DFT results

Calculations on the Ti_Ru-H_i pair in Ru (P6₃/mmc) (96-site supercell) with r2SCAN (remark: not checked against measurements) yield a maximum binding energy among the configurations examined (attraction positive) of 0.171 eV.
With ωB97M-V//r²SCAN+rVV10, we obtain for the reaction Al(CH3COO)2* + F* → Al vacancy + AlF(CH3COO)2(g) at a top Al atom (originally bonded to 6 F) on α-AlF3(01-12) at its sixfold site (1.92 nm² cell) (remark: not checked against measurements; a state may be metastable) an energy change on desorption of the etch product of 6.84 eV.
With RPBE, we obtain for a regular silicon–oxygen bond near the interface of HfO₂/SiO₂ on Si₀.₇₅Ge₀.₂₅(001) strained to silicon (1.7 Å into the amorphous SiO2 from interface 1, the upper (001) face of Si0.75Ge0.25 against SiO2, total charge 0, reaction: among the atoms of Si-O + H2O, a step that breaks Hf-O and O-H and forms O-H and Si-O) (remark: one path at one site in one model; an end point may not be fully relaxed; not checked against measurements) an energy of the reaction-path starting point relative to the neutral site and H₂O at infinite separation of -0.98 eV and an EFS relative to neutral site + H₂O(g) of 1.35 eV.
With harmonic transition-state theory on r²SCAN+rVV10//rev-vdW-DF2, we obtain for SiH₃N(CH₃)₂* → SiH₂N(CH₃)₂* + H* on Si-terminated PtSi(011) (b < a < c) with 15.8 Si nm⁻² preadsorbed (1.58 nm² cell) (remark: the same calculation in rev-vdW-DF2 missed its lab check on clean surfaces' barriers; the surface itself rearranges; the search may have missed a lower arrangement of the layer; may be too fast, as any rise to the separated fragments isn't counted) a log10 of the forward rate constant in s⁻¹ at 200 °C of 5.4, a log10 of the forward rate constant in s⁻¹ at 300 °C of 6.6, a log10 of the forward rate constant in s⁻¹ at 400 °C of 7.5 and a reactive sticking coefficient at 300 °C (log10) of -1.9.
With r²SCAN-D4/SMD//B3LYP-D4, we obtain for the aqueous cleavage of the Si-Ge bond of Si(OH)2-Ge on an edge of a ten-atom cage cut from silicon and capped with H, as on a (100) face, with Si elsewhere (a cluster model of SiGe) by HF2⁻ (3 further explicit waters, etchant at 1 mol/L, associative path) (remark: this method missed its lab check; ωB97M-V's barriers for Ge and SiGe are far above those from measured etch rates) a Gibbs free energy of activation ΔG‡ at 25 °C for the greatest climb from the reactants or any previously reached minimum of 33.6 kJ/mol and a log10 of the Eyring rate constant per bond (s⁻¹) at 25 °C and 1 M etchant of 6.9.
Calculations on the reaction Co(tmeda)Cl2* → Co(tmeda)Cl* + Cl* on Si-terminated CoSi2(111) precovered with 5.4 CH3 per nm² (1.49 nm² cell, tmeda: tetramethylethylenediamine) with harmonic transition-state theory on r²SCAN+rVV10//rev-vdW-DF2 (remark: the same calculation in rev-vdW-DF2 missed its lab check on clean surfaces' barriers; the surface itself rearranges; the barrier may be too low, as DFT didn't follow the whole path; any barrier to entering the layer is left out; may be too fast, as any rise to the separated fragments isn't counted) yield a log₁₀ of the reaction probability per gas-surface collision at 300 °C, without blocking by the layer of 0.0.
With HSE06 on r²SCAN+rVV10 geometries, we obtain for perovskite-phase NaNbO₃ (stress-free, space group Cc) (remark: not checked against measurements) a calculated band gap of 4.30 eV.
Calculations on an ordered monolayer of the phosphonic acid C18H39O3P (R-PO(OH)2 → RPO3H* + ½ H2, R = octadecyl) on bare Cu(110) substrate (3.72 molecules per nm², 1 per cell) with r²SCAN+rVV10 on rev-vdW-DF2 geometries (remark: not checked against measurements; a thicker slab binds a little more weakly) yield a ΔE_rxn per molecule (vs uncoated surface + gas, negative if favourable) of -3.71 eV.
With ωB97X-D3(BJ), we obtain for the gas-phase protolysis WH2Cl4 + H2 → WH3Cl3 + HCl a reaction entropy change ΔS at 298 K and a pressure of 1 bar of 21.6 J/(mol K) and a ΔZPE of reaction of 10.3 kJ/mol.
Calculations on a substitutional rhodium impurity in diamond-cubic Ge (in its lowest form at each charge) with r2SCAN yield a triply degenerate eigenvalue of the elastic dipole tensor (q = +1, EF = Ev, > 0 for dilatation of the crystal) of -1.5 eV.
Calculations on zinc blende BeO doped with 25% Zn on the cation sites (stress-free, one quasi-random Be36Zn12O48 cell) with LDA (remark: not checked against measurements) yield an a-axis lattice parameter of 3.945 Å.
Calculations on aluminum-site carbon next to the hydrogen interstitial in α-Al₂O₃ (R3̄c) (in its lowest form at each charge) with HSE06 (remark: not checked against measurements) yield a minimum principal component of the elastic dipole tensor for q = 0 (positive = expansive) of -3.8 eV, an intermediate eigenvalue of the elastic dipole tensor in charge state 0 (positive for lattice expansion) of -3.8 eV and a maximum eigenvalue of the elastic dipole tensor Pij for q = 0 (positive = expansive) of 15.0 eV.
With HISS + one-dimensional multiphonon theory with HSE06 coupling, we obtain for aluminum-site calcium next to an aluminum monovacancy in wurtzite AlN (net spin 1 μB at charge -1 and 2 μB at charge -2, in a metastable form at charge -2) (remark: the pair isn't bound at some charges; such values missed their lab check badly, and real capture can be far faster) a direct nonradiative multiphonon electron capture cross section at room temperature, initial charge state -1 of 7e-17 cm².
With r2SCAN, we obtain for an O atom (bonded to 3 Ga and 1 Zn; 2.85 Å from the defect) at an O vacancy holding two H (charge +2; as one H on metal and a hydroxyl; the missing O was bonded to 1 In, 1 Ga and 1 Zn; nearest metals Ga at 2.1 Å, Zn at 2.2 Å, In at 2.7 Å, Ga at 2.8 Å and Zn at 3.1 Å) in amorphous multicomponent oxide with In, Ga and Zn cations in a mole ratio of 1:4:1 (remark: not checked against measurements; a learned potential made the glass; without the cell's charged background, about 0.2 eV higher per unit of positive charge; with the core hole its sign may differ) an initial-state O 1s core-level shift (CLS) from the mean O binding energy in the defect-free film of 0.00 eV and an O 1s BE shift (initial state only, same atom, defective minus pristine) of 0.16 eV.
With BEEF-vdW on rescaled rev-vdW-DF2 geometries, we obtain for subsurface interstitial O under the ferromagnetic Ni(111) surface (the most weakly bound atom of an adsorbed layer of 4.2 O atoms/nm² (2 per cell), with the others left on the surface, most stable site up to 2.15 Å deep) (remark: the same calculation in rev-vdW-DF2 missed its lab check on pure metals) a ΔE relative to on-surface O of 2.41 eV.
Calculations on the reactant-side complex (gas-phase insertion, InCl₃ + GeH₂ → In(GeH₂Cl)Cl₂) (singlet) with r²SCAN-D4//ωB97X-D3(BJ) (remark: not checked against measurements) yield an enthalpy relative to the separated reactants at 298 K of -134.7 kJ/mol.